r2SCAN ΔSCF on r2SCAN+rVV10 geometries run on hydroxylated monoclinic ZrO2(-111) surface (4.5 bridging OH/nm²), C atom (in C12H29N3Ta; bonded to 2 H, N and C; one of 4 alike) of the adsorbed product of the step O-H* + Ta(NtBu)(NEt2)3 → O-Ta(NtBu)(NEt2)2* + HNEt2, θ = 0.75 nm⁻² (remark: not checked against measurements; the product may have lower forms) finished: core-level C 1s binding-energy shift (relative to C bonded to 2 H, N and C in gaseous Ta(NtBu)(NEt2)3, a mean over 6 such atoms) = -0.70 eV, initial-state part of the C 1s shift (relative to C bonded to 2 H, N and C in gaseous Ta(NtBu)(NEt2)3, a mean over 6 such atoms) = 0.37 eV, final-state (screening) part of the C 1s shift (relative to C bonded to 2 H, N and C in gaseous Ta(NtBu)(NEt2)3, a mean over 6 such atoms) = -1.07 eV
HSE06 ΔSCF on r2SCAN+rVV10 geometries run on clean Si(100)-p(2×2) with buckled dimers, C atom (bonded to 2 C and O) of intact adsorbed phenol, θ = 0.85 nm⁻² (remark: not checked against measurements; less sure, as electrons probably drifted into a level that the hole pulls down) finished: core-level C 1s binding-energy shift (relative to C bonded to O and 2 C in gaseous phenol) = -1.30 eV
HSE06 ΔSCF run on SiO2/4H-SiC stack with (0001) and (000-1) interfaces, C atom (bonded to 4 Si at 1.90 to 2.03 Å; 1.2 Å from the defect's centre; 0.5 Å into the 4H-SiC from the interface at the C face (000-1) of 4H-SiC) at an O vacancy (charge 0; 0.7 Å into the amorphous SiO2 from the interface at the C face (000-1) of 4H-SiC) in a stack (remark: atoms' shifts narrowly missed their lab check; one small model of the interface) finished: C 1s binding energy shift with respect to the same atom without the defect = -1.11 eV
RPBE ΔSCF on r2SCAN+rVV10 geometries run on clean Co(0001), C atom (bonded to 3 H and N; one of 2 alike) of intact adsorbed 1,3-dimethylimidazol-2-ylidene, θ = 1.19 nm⁻² (remark: not checked against measurements; the hole is probably overscreened in this small cell) finished: core-level C 1s binding-energy shift (relative to C bonded to 3 H and N in gaseous IMe, after adding the adsorbate-free surface's work function) = -0.96 eV
r2SCAN ΔSCF on r2SCAN+rVV10 geometries run on clean Al(111), C atom (in C6MoO5; bonded to Mo, and to 3 Al of the surface) of reacted Mo(CO)6 (split into C6MoO5 (on Al) and O (on Al)), θ = 0.91 nm⁻² (remark: not checked against measurements; other products may be lower) finished: C 1s core-level shift (work function of the adsorbate-free surface added) with respect to C bound to O and Mo in gaseous molybdenum hexacarbonyl = -7.96 eV, initial-state part of the C 1s shift (relative to C bonded to O and Mo in gaseous hexacarbonylmolybdenum, after adding the adsorbate-free surface's work function) = -4.27 eV, final-state (screening) part of the C 1s shift (relative to C bonded to O and Mo in gaseous hexacarbonylmolybdenum, after adding the adsorbate-free surface's work function) = -3.69 eV
r2SCAN ΔSCF on r2SCAN+rVV10 geometries run on O-covered Ir(111) (0.25 ML, fcc sites, 2×2), C atom (bonded to 2 H and 2 C) of intact adsorbed EtCOOH, θ = 0.98 nm⁻² (remark: not checked against measurements; at best metastable, as a reacted form is lower; the hole is probably overscreened in this small cell) finished: core-level C 1s binding-energy shift (relative to C bonded to 2 H and 2 C in gaseous EtCOOH, after adding the adsorbate-free surface's work function) = -0.35 eV, final-state (screening) part of the C 1s shift (relative to C bonded to 2 H and 2 C in gaseous EtCOOH, after adding the adsorbate-free surface's work function) = -1.53 eV
r2SCAN ΔSCF on r2SCAN+rVV10 geometries run on clean β-Si3N4(0001) surface, C atom (bonded to 3 H and C; 2.6 Å above the adsorbate-free surface's top heavy atom) of intact adsorbed AlEt3, θ = 0.67 nm⁻² (remark: not checked against measurements; the surface is metastable, as it has a lower form; at best metastable, as a reacted form is lower) finished: C 1s XPS chemical shift vs. C bonded to 3 H and one C in gaseous triethylaluminium = 0.58 eV, initial-state component of the C 1s core-level binding energy shift, referenced to C bonded to 3 H and C in isolated gas-phase AlEt3 = 1.65 eV, core-hole screening (final-state) term of the C 1s shift relative to C bonded to 3 H and C in gaseous triethylaluminium = -1.07 eV
r2SCAN ΔSCF run on beta-Ga2O3 (No. 12), Zr_Ga-C_O, charge -1, on the Ga site with 6 O at 1.94 to 2.08 Å and the O site with 4 Ga at 1.87 to 2.08 Å, atom: C with 3 Ga at 1.86 to 1.98 Å and 1 Zr at 2.10 Å, part of the defect (remark: such values missed their lab check; less sure, as charge may have moved towards the hole) finished: C 1s binding energy minus that of interstitial carbon in charge state +4 = -11.72 eV, C 1s XPS shift due to final-state effects (referenced to interstitial carbon in the +4 charge state) = -1.23 eV
HSE06 ΔSCF on r2SCAN+rVV10 geometries run on hydroxyl-terminated α-Al2O3(0001) at a bridging OH coverage of 15.3 nm⁻², C atom (in C6H6N; bonded to H and 2 C; one of 5 alike) of the adsorbed product of the step OH* + aniline → NHPh* + H2O, θ = 0.73 nm⁻² (remark: not checked against measurements; the product may have lower forms) finished: core-level C 1s binding-energy shift (relative to C bonded to H and 2 C in gaseous aniline, C-C 1.39 to 1.40 Å) = -1.49 eV
HSE06 ΔSCF on r2SCAN+rVV10 geometries run on fluorinated monoclinic HfO2(001), with 7.6 bridging F per nm², C atom (bonded to 3 C and Ru; one of 2 alike) of intact adsorbed Ru(EtCp)2, coverage 0.95 per nm² (remark: not checked against measurements; one of several forms of this termination; the surface is metastable, as it has a lower form) finished: core-level C 1s binding-energy shift (relative to C bonded to 3 C and Ru in gaseous Ru(EtCp)2) = 0.06 eV
r2SCAN ΔSCF on r2SCAN+rVV10 geometries run on α-cristobalite SiO2(101) surface with 4.9 single silanol groups per nm², C atom (bonded to 3 H and C; one of 6 alike) of intact adsorbed Ga(iPr)3, θ = 0.61 nm⁻² (remark: not checked against measurements) finished: core-level C 1s binding-energy shift (relative to C bonded to 3 H and C in gaseous Ga(iPr)3, a mean over 6 such atoms) = -0.85 eV, initial-state part of the C 1s shift (relative to C bonded to 3 H and C in gaseous Ga(iPr)3, a mean over 6 such atoms) = -0.13 eV, final-state (screening) part of the C 1s shift (relative to C bonded to 3 H and C in gaseous Ga(iPr)3, a mean over 6 such atoms) = -0.72 eV
HSE06 ΔSCF on r2SCAN+rVV10 geometries run on hydroxylated anatase TiO2(001) slab with 4.7 terminally bound OH per nm² of surface, C atom (bonded to N and 2 C; C-N 1.35 Å, C-C 1.40 to 1.41 Å) of intact adsorbed benzotriazole, θ = 0.78 nm⁻² (remark: not checked against measurements; the real surface's full reconstruction is left out) finished: core-level C 1s binding-energy shift (relative to C bonded to N and 2 C in gaseous benzotriazole, 1.36, 1.39 and 1.41 Å from its heavy neighbours) = -0.03 eV